Within PBE+D3(BJ), a sheet of MoCrO5S (Pm) (2 layers) (remark: doubtful) is found to have an E_vac − E_VBM of 7.92 eV.
Within GGA-PBE, a (10-10) slab of tantalum molybdenum nitride (TaMoN2) (P-3m1, No. 164) (film thickness 5.0 Å) (remark: doubtful) is found to have a DOS near E_F (about ±0.2 eV) of 0.370 states/eV per atom.
Within GGA-PBEsol, HgPb3SeTe3(010) surface (Amm2, No. 38) (film thickness 18.2 Å) is found to have a γ_surf of 0.36 J m-2.
The point defect S_Cl in ClCsFH (Ima2, No. 46) (1 of 8 replaced) was studied in r2SCAN+D4 (remark: doubtful: it includes the strain energy of another functional's geometry), where its ΔE_sub equals 3.15 eV.